O1 Sc2 Y1 Zr1 (P4/mmm) was studied in r²SCAN, where its magnetisation equals 0.12 T and its spin polarisation at Fermi level equals -7 %.
Sr2PtAl (Amm2) was studied in r²SCAN, where its mean Bader charge (Sr) equals 1.29 e, its mean Bader charge (Pt) equals -2.74 e and its mean Bader charge (Al) equals 0.17 e.
Mg2ZrZn (P4mm) was studied in r²SCAN, where its quadrupole coupling size (Zn) equals 2.15 MHz and its highest NQR line (Zn) equals 0.645 MHz.
Within r2SCAN+U+rVV10, Br8 Cs1 H2 Mo1 (P1̄) is found to have a hole mass (at 5° from [110]) of 1.5 m_e, a hole mass (at 7° from [1−10]) of 3.3 m_e and a hole mass (at 6° from the normal to the ab plane) of 5.1 m_e.
Within r²SCAN, Al1 Cu1 Ga1 Mg3 Y3 (P6̄) is found to have a unscreened plasma energy of free electrons of 3.04 eV, a least unscreened plasma energy over polarisations of 1.85 eV, a lowest plasmon of 12.68 eV, a plasmonic quality −ε1/ε2 at 633 nm of 0.33, a sunlight absorbed by an opaque piece of 39 % and a daylight through a 10 nm film of 25 %.
Ga1 Ir2 O6 (P321) was studied in r²SCAN, where its electrons per atom (filled shells, O 2p) equals 4.8 and its band centre from the Fermi level (filled shells, O 2p) equals -4.60 eV.
Within r²SCAN, Ac1 Na1 P2 S6 (P1̄) is found to have a field gradient Vzz (Na) of 0.76 ×10²¹ V/m², a field gradient's asymmetry (Na) of 0.93, a quadrupole coupling size (Na) of 1.90 MHz, a highest NQR line (Na) of 1.08 MHz, a field gradient Vzz (Ac) of 6.44 ×10²¹ V/m² and a field gradient's asymmetry (Ac) of 0.86.
Ba2ZnGa4Ge3 (P-4m2) was studied in r²SCAN, where its states at the Fermi level per eV per atom of its element (Ba 5d) equals 0.22, its states at the Fermi level per eV per atom of its element (Zn 3d) equals 0.008, its states at the Fermi level per eV per atom of its element (Ga 4s) equals 0.086, its states at the Fermi level per eV per atom of its element (Ga 4p) equals 0.24, its states at the Fermi level per eV per atom of its element (Ge 4s) equals 0.058 and its states at the Fermi level per eV per atom of its element (Ge 4p) equals 0.16.
C₈H₅F (P2₁) was studied in r2SCAN+rVV10, where its electron mass (at 18° from c) equals 1.9 m_e, its electron mass (along b) equals 3.0 m_e and its electron mass (at 18° from the normal to the bc plane) equals 9.3 m_e.
C₃₈H₂₀N₄O₂ (P1̄) was studied in r2SCAN + spin-orbit coupling, where its valence spin splitting equals 0.00 meV, its valence spin splitting coefficient α equals 0.00 eV Å, its conduction spin splitting equals 0.00 meV and its conduction spin splitting coefficient α equals 0.00 eV Å.
Within r²SCAN, Ba1 F6 Os1 (R3̄) is found to have a field gradient Vzz (Ba) of 4.83 ×10²¹ V/m², a field gradient's asymmetry (Ba) of 0.00, a quadrupole coupling size (Ba) of 27.6 MHz, a highest NQR line (Ba) of 13.8 MHz, a field gradient Vzz (F) of 13.3 ×10²¹ V/m² and a field gradient's asymmetry (F) of 0.10.
La1 Sc2 Y4 (P1) was studied in r²SCAN, where its states at the Fermi level equals 1.11 per eV per atom.
The 119Sn Mössbauer spectrum of Cu2 Pd8 Sn1 (C2/m) was studied in r²SCAN, where its isomer shift against CaSnO3 or SnO2 (Sn) equals 1.43 mm/s, its quadrupole splitting (Sn) equals -0.36 mm/s, its field gradient Vzz (Sn) equals 4.06 ×10²¹ V/m² and its field gradient's asymmetry (Sn) equals 0.72.
Within r²SCAN, Al5 Pd1 (I4/mcm) is found to have a nearest neighbours (Pd–Al) of 2.50 Å.
Cs2 Cu2 O6 Pu1 (C2/m) was studied in r2SCAN+U, where its sizes of spin moments (with spin-orbit coupling, Cu) equals 0.36 μB, its sizes of spin moments (with spin-orbit coupling, Pu) equals 1.33 μB and its sizes of spin moments (with spin-orbit coupling, O) equals 0.14 μB.
Within r²SCAN, the 193Ir Mössbauer spectrum of Ba1 Ir2 Ni1 (R3m) is found to have a mean isomer shift against Ir metal of 1.98 mm/s.